First-principles data

1. ZrC (Fm-3m), Si migration by the vacancy mechanism, on C's site, paired with a vacancy of C: DFT-r2SCAN Q$_{B}$(Si, TS) from Bader charge analysis -0.36 e, transition-state silicon magnetic moment 0 Bohr magnetons, saddle-point relaxation volume 16.4 Å^3, d$_{min}$(Si-C) at the TS 2.09 Å, d$_{min}$(Si-Zr) at the TS 2.35 Å